Pb$_4$S$_3$Se (#47) / PET-OMat-S (machine-learned potential) / formation energy per atom -0.55 eV atom⁻¹
TaIrCoNi (I-4m2) / optB86b-vdW / density of states within about 0.2 eV of the Fermi energy 1.167 states/eV per atom / avg. Fermi velocity v$_F$ 2.557 10⁵ m/s / spin polarisation near the Fermi level -36.47 % / largest local spin magnetic moment μ$_{spin}$ 0.611 Bohr magnetons
AgCr$_2$BiBr$_8$ (#97) / PBEsol+U (remark: not the ground state; doubtful) / directionally averaged hole effective mass (harmonic mean) 1.337 m0
InGa$_2$P$_3$ (#186) / GGA-PBEsol (remark: doubtful) / lattice contribution to the c-axis thermal conductivity at 300 K 29.72 W/mK
cubic CdO2 (Pa-3) / r²SCAN / calculated E$_g$ 1.87 eV
ZrTiSnS$_6$ (#156), +2% uniaxial deformation along [11$\bar{2}$0] / r2SCAN+D3(BJ) / wavenumber of the lowest-lying optical phonon at the Brillouin zone centre (negative if imaginary) 23.38 cm⁻¹
TiGe2 (I4/mmm), on the lattice of MoGe2 / HSEsol (remark: without LO-TO splitting) / top zone-centre optical mode 254 cm⁻¹
Cr$_6$N (#162) / GGA-PBEsol / bulk modulus B 278 GPa
TiPtSSe$_3$ (#6) / rVV10 / density of states within about 0.2 eV of the Fermi energy 0.103 states/eV per atom
MgGdCu$_2$ (#225) / r²SCAN / formation energy per atom -0.14 eV atom⁻¹
Cd$_2$ZrO$_4$ (#74) / r2SCAN+D3(BJ) / formation energy per atom -2.27 eV atom⁻¹
zinc silicate (Zn$_2$SiO$_4$) (#122), pressure: 6 GPa / GGA-PBEsol / calculated minimum direct band gap 2.978 eV; vs experimental value: Zn2SiO4 (willemite, R-3) at ambient pressure: band gap = 5.4 eV
CoCu$_4$Sn (#216) / HSEsol (remark: not the ground state) / elastic stiffness constant C$_{44}$ 47.63 GPa / ν$_H$ 0.340 / polycrystalline longitudinal sound velocity 4.538 km s⁻¹ / S-wave velocity of the polycrystalline material 2.237 km s⁻¹ / θ$_D$ from elastic constants 314.7 K
Na$_2$LiTlI$_4$ (#65), under biaxial strain of +0.5% in the (010) plane / HSE / calculated minimum direct band gap 4.083 eV
SrCd2GeSi (Fmm2) / HSE / volume 23.4 Å3/atom
Mg$_2$LaPd$_2$ (#139) / rVV10 / volume 22.1 Å3/atom
Hf2IrCu (Fm-3m) / GGA-PBEsol (remark: without LO-TO splitting) / top zone-centre optical mode 144 cm⁻¹
IrRuCu$_2$Al$_4$ (#35) / HSE (remark: doubtful: it includes the strain energy of another functional's geometry) / formation energy per atom -0.71 eV atom⁻¹
Rh5Cu (P4/mmm) / HISS / wavenumber of the lowest-lying optical phonon at the Brillouin zone centre (negative if imaginary) 89.62 cm⁻¹
Li$_3$WO$_3$F$_3$ (#146) / PET-OMAD-S (machine-learned potential) / polycrystalline shear modulus in the Voigt-Reuss-Hill approximation 33.36 GPa / E$_{Hill}$ 84.85 GPa / elastic stiffness constant C$_{11}$ 118.4 GPa / elastic stiffness constant C$_{12}$ 35.90 GPa / elastic stiffness constant C$_{13}$ 32.82 GPa / elastic stiffness constant C$_{33}$ 117.5 GPa
Hf$_2$SnSb$_3$ (#115), under biaxial strain of +0.75% in the (100) plane / HSE / calculated E$_g$ 0.00 eV
Ca$_4$TeSe$_3$ (#166) / HSE / calculated minimum direct band gap 3.195 eV
HfAgGa (#187) / GGA-PBEsol / elastic stiffness constant C$_{13}$ 87.77 GPa / elastic stiffness constant C$_{33}$ 183.1 GPa / elastic stiffness constant C$_{44}$ 65.67 GPa / direction-averaged Drude plasma frequency 4.471 eV / Drude ħω_p (ab-plane component) 3.671 eV / ω$_p$ ∥ c 5.747 eV
Hf$_4$AlSiC$_2$ (#187) / GGA-PBEsol / electron-phonon resistivity at 300 K 25.4 micro-ohm cm